DFT results

compound; symmetry; functional; result
V3Mo2; R-3m; DFT-r2SCAN; "length of lattice vector a 4.246 Å; c 13.62 Å; mass per unit volume 8.078 g/cc; average nearest-neighbour interatomic distance 2.599 Å"
Al6 Ni5; Immm, No. 71; DFT-PBEsol; computed E_gap 0.00 eV